{"compound": "amorphous InGaZnO4 of low density (5.53 g/cm³)", "system": "In atom (bonded to 5 O; 3.72 Å from the defect) at interstitial H (charge -1; as H on metal; nearest metals In at 1.9 Å, In at 2.0 Å, In at 3.6 Å, In at 3.7 Å and In at 3.7 Å)", "method": "LAK on r2SCAN geometries", "remark": "such values missed their lab check, which had only other elements; a learned potential made the glass; usually not the lowest form at this charge", "QCC C_Q for In-115 [MHz]": -277}